First-principles data

Formula; Symmetry; Functional; Remark; Conduction-band effective mass [m₀]
cubic KRbSe; F-43m; PBEsol+D3(BJ); -; 0.32
triclinic Mg3Zn3S2Se2Te2; P1; GGA-PBEsol; -; 0.15
Be2Zn2STe3; Pm; r²SCAN; -; 0.23
monoclinic ordered ZrS1.5Se0.5; Pm; vdW-DF-cx; -; 0.51
monoclinic NaCdI3; C2/m; vdW-DF2; -; 0.29
monoclinic Rb4HFBr2; P2/m; GGA-PBEsol; doubtful; 0.96
triclinic Li6Cl2I3Br; P1; GGA-PBEsol; -; 0.40
orthorhombic ordered ZnSe0.2Te0.8; Imm2; PBEsol+D3(BJ); -; 0.09
rhombohedral KLaSeTe; R3m; WC; -; 0.63
Bi3SbSi2O10; P1; GGA-PBEsol; doubtful; 0.58
triclinic ordered AgZnAl0.5Ga0.5S3; P1; GGA-PBEsol; -; 0.17
hexagonal ordered Cs0.5Rb0.5ScO2; P-6m2; N12; -; 0.50